First-principles data

We ran PBEsol on Mg2MnSe3(100) surface (space group Imm2) (thickness t = 4.2 Å) (remark: not the ground state) and found that its electron affinity χ is 4.03 eV.
We ran optB88-vdW on the (110) surface of Cs2AgIrCl6 (space group Fm-3m) (7.1 Å film) and found that its electron affinity χ is 4.88 eV.